Calculated properties

compound, symmetry, functional, result
Cs2NaYSb2, Ibam, r2SCAN+rVV10, per-atom electron population of the occupied Cs(5p) states 6.0; normalized first moment of the occupied Cs 5p projected density of states about the VBM -9.46 eV; per-atom electron population of the occupied Y(4d) states 1.9; per-atom electron population of the occupied Sb(5s) states 1.7; normalized first moment of the occupied Sb 5s projected density of states about the VBM -7.83 eV; per-atom electron population of the occupied Sb(5p) states 4.4
AlP, P42/mnm, DFT-r2SCAN, per-atom electron population of the occupied Al(3p) states 1.7; per-atom electron population of the occupied P(3p) states 4.0; normalized first moment of the occupied P 3p projected density of states about the VBM -2.50 eV
Sc4PtCu2Zn, R-3m, DFT-r2SCAN, per-atom electron population of the occupied Sc(3d) states 2.0; band center ε_3d − E_F of occupied Sc states -2.09 eV; per-atom electron population of the occupied Pt(5d) states 9.0; band center ε_5d − E_F of occupied Pt states -4.05 eV; per-atom electron population of the occupied Cu(3d) states 9.7; band center ε_3d − E_F of occupied Cu states -3.24 eV
MgIr4B4, P4_2/nmc, DFT-r2SCAN, per-atom electron population of the occupied Ir(5d) states 7.9; band center ε_5d − E_F of occupied Ir states -4.22 eV; per-atom electron population of the occupied B(2p) states 2.6; band center ε_2p − E_F of occupied B states -5.79 eV
ScPd14Ga, P4/mmm, DFT-r2SCAN, per-atom electron population of the occupied Sc(3d) states 1.6; band center ε_3d − E_F of occupied Sc states -2.84 eV; per-atom electron population of the occupied Pd(4d) states 9.3; band center ε_4d − E_F of occupied Pd states -2.59 eV; per-atom electron population of the occupied Ga(4s) states 1.2; band center ε_4s − E_F of occupied Ga states -7.00 eV
Tl3Al2F9, R-3c, DFT-r2SCAN, per-atom electron population of the occupied F(2p) states 5.7; normalized first moment of the occupied F 2p projected density of states about the VBM -2.75 eV
La2P3, R-3m, DFT-r2SCAN, per-atom electron population of the occupied La(5d) states 2.0; band center ε_5d − E_F of occupied La states -3.12 eV; per-atom electron population of the occupied La(4f) states 0.2; band center ε_4f − E_F of occupied La states -1.66 eV; per-atom electron population of the occupied P(3p) states 3.5; band center ε_3p − E_F of occupied P states -3.15 eV
NaCuNpSe3, Cmcm, DFT-r2SCAN, per-atom electron population of the occupied Cu(3d) states 9.7; normalized first moment of the occupied Cu 3d projected density of states about the VBM -1.88 eV; per-atom electron population of the occupied Np(6d) states 2.4; per-atom electron population of the occupied Np(5f) states 4.0; normalized first moment of the occupied Np 5f projected density of states about the VBM -0.80 eV; per-atom electron population of the occupied Se(4p) states 4.6
AgMgI3, P-31m, r2SCAN+rVV10, per-atom electron population of the occupied Ag(4d) states 9.9; normalized first moment of the occupied Ag 4d projected density of states about the VBM -2.82 eV; per-atom electron population of the occupied I(5p) states 5.6; normalized first moment of the occupied I 5p projected density of states about the VBM -1.79 eV
LaAuBi, R-3m, r2SCAN+rVV10, per-atom electron population of the occupied La(5d) states 2.1; band center ε_5d − E_F of occupied La states -2.72 eV; per-atom electron population of the occupied La(4f) states 0.2; band center ε_4f − E_F of occupied La states -2.10 eV; per-atom electron population of the occupied Au(5d) states 9.6; band center ε_5d − E_F of occupied Au states -4.94 eV
silver thiophosphate, P-43n, DFT-r2SCAN, per-atom electron population of the occupied Ag(4d) states 9.9; normalized first moment of the occupied Ag 4d projected density of states about the VBM -3.64 eV; per-atom electron population of the occupied P(3p) states 2.8; per-atom electron population of the occupied S(3p) states 4.7; normalized first moment of the occupied S 3p projected density of states about the VBM -3.81 eV
Ti6ZnIn, Pm-3, DFT-r2SCAN, per-atom electron population of the occupied In(5p) states 2.9; band center ε_5p − E_F of occupied In states -2.58 eV